DFT results

* rhombohedral ordered GaP0.5Sb0.5 (#160), biaxially strained by -2.4% in the (0001) plane: r²SCAN+rVV10 E_strained − E_unstrained 13.84 meV atom⁻¹, mean in-plane normal stress in the tension-positive convention -3.991 GPa
* In2Al3As4P (R3m): DFT (PBEsol) directionally averaged hole effective mass (harmonic mean) 0.158 m0, polycrystalline shear modulus in the Voigt-Reuss-Hill approximation 34.48 GPa, VRH-averaged elastic modulus E 88.31 GPa, elastic constant C11 119.1 GPa, elastic constant C12 43.66 GPa
* orthorhombic KLi2Sb (#59): DFT (PBEsol) crystallographic density D_x 2.703 g/cm3, mean nearest-neighbor separation 2.960 Å, a-axis length 4.743 Å, lattice constant b 7.012 Å, c 6.455 Å, mean bond length between the Sb site and its 6 nearest neighbours 2.790 Å
* hexagonal GeMn3 (#194): AM05 net spin moment 1.1 Bohr magnetons per atom; vs experiment: GeMn3 (D0_22, I4/mmm): saturation moment per atom = 0.23 μB (298 K, composition Mn3.4Ge)
* trigonal As2SSc3 (#164), biaxially strained by +3.6% in the (0001) plane: MS0 density of states within about 0.2 eV of the Fermi energy 0.312 states/eV per atom, E_strained − E_unstrained 24.14 meV atom⁻¹, mean in-plane normal stress in the tension-positive convention 5.800 GPa
* CaRuCoSi2 (I-4m2): DFT (PBEsol) (remark: without LO-TO splitting) maximum zone-center phonon frequency (no LO-TO splitting) 437 cm⁻¹
* tetragonal AlFeLa2O6 (#87), +3% biaxial (001) strain at constant perpendicular cell length: HISS (remark: not the ground state) lowest ω_opt(Γ) (< 0 if imaginary) -104.0 cm⁻¹
* tetragonal Nb2Pd (#140), biaxially strained by -1.6% in the (001) plane: MS2 density of states within about 0.2 eV of the Fermi energy 1.094 states/eV per atom
* tetragonal Hf4W (#87): HSE12s atomic volume 22 Å3/atom
* wurtzite Si0.5Ge0.5 (#186), biaxially strained by +2.4% in the (0001) plane: PET-OMat-S (machine-learned potential) E_strained − E_unstrained 13.61 meV atom⁻¹, mean in-plane normal stress in the tension-positive convention 3.946 GPa
* rhombohedral CaMgSe2 (#166): DFT (PBEsol) (remark: without LO-TO splitting) maximum zone-center phonon frequency (no LO-TO splitting) 285 cm⁻¹
* cubic Al2CNSc6 (#225), +2.4% [111] uniaxial strain: r2SCAN meta-GGA density of states within about 0.2 eV of the Fermi energy 0.323 states/eV per atom, E_strained − E_unstrained 6.608 meV atom⁻¹, σ (uniaxial, tension positive) 4.942 GPa
* monoclinic AuPdZn (#8): PET-OMat-S (machine-learned potential) polycrystalline shear modulus in the Voigt-Reuss-Hill approximation 37.06 GPa, VRH-averaged elastic modulus E 101.8 GPa, Voigt-Reuss-Hill Poisson ratio ν_VRH 0.374, polycrystalline P-wave velocity 3.769 km/s, transverse wave speed c_T in a polycrystalline solid 1.692 km/s, Debye temperature derived from elastic moduli 226.6 K
* trigonal MoO6RbSe (#149), +2% [11-20] uniaxial strain: PBEsol+DMFT largest lasting magnetic moment of any d shell in the paramagnetic regime 0.207 μB, largest instantaneous d-electron local moment 1.583 μB, quasiparticle mass renormalisation 1.225
* cubic Ba3InO (#221): HSE06 hybrid DFT formation enthalpy -1.3 eV per atom
* CoCuNi2 (P2/m): DFT (PBEsol) formation enthalpy 0.1 eV per atom